Computed values

Calculations on Li2MgI4 (P-42m, no. 111) with DFT (PBE) (remark: without LO-TO splitting) yield a maximum zone-center phonon frequency (no LO-TO splitting) of 295 cm^-1.
Calculations on orthorhombic magnesium silicon nitride (Pna2_1, no. 33) (in the MnSiN2 lattice) with DFT-LDA yield an electron effective mass of 0.38 m_0.
Calculations on Ca2CuFeO4 (P4/mmm, no. 123) with DFT (PBEsol) yield a formation energy per atom of -1.92 eV per atom.
With MACE-MPA-0 (machine-learned potential), we obtain for CdZnSi2O6 (R3, no. 146) an atomic volume of 10.7 Å3/atom.
With DFT (r2SCAN), we obtain for AgCu2In (F-43m) a formation energy per atom of 0.08 eV per atom.
Calculations on BC8 silicon with DFT-LDA yield a lowest zone-centre optic mode frequency (negative when imaginary) of 159.7 cm^-1.
With vdW-DF-C09, we obtain for Ta3NbN4O4 (Cm, no. 8) ((001) biaxial strain, ε = +1%) a directionally averaged hole effective mass (harmonic mean) of 1.796 m_0, an E(ε) − E(0) of 3.899 meV atom⁻¹ and an average of the two in-plane principal stresses (tension taken as positive) of 4.596 GPa.
Calculations on scheelite-type calcium selenate (in the CaMoO4 lattice) with DFT (PBEsol) yield an average nearest-neighbour interatomic distance of 1.798 Å and an average distance from the Se site to its 4 nearest neighbors of 1.665 Å.
With r2SCAN+rVV10, we obtain for W4Se5Te3 (P3m1, no. 156) ((0001) biaxial strain, ε = -0.75%) a computed energy gap of 0.30 eV.
Calculations on Ga2PAs (P3m1) with r2SCAN+D4 yield a computed energy gap of 1.22 eV. When GaP0.5As0.5 (alloy, F-43m) is measured, the band gap is 2.05 eV.
With PET-OMat-S (machine-learned potential), we obtain for TaTi2Al6 (C222, no. 21) a formation energy per atom of -0.14 eV per atom.
Calculations on SnSiGe2 (P-4m2, no. 115) with MACE-MPA-0 (machine-learned potential) yield an elastic constant C44 of 27.72 GPa, a Poisson's ratio (Voigt–Reuss–Hill average) of 0.320, a calculated Vickers hardness (empirical relation) of 3.498 GPa, a vL (polycrystal) of 4.251 km/s, a speed of sound (shear waves, polycrystal) of 2.185 km/s and a ΘD (elastic) of 249.2 K.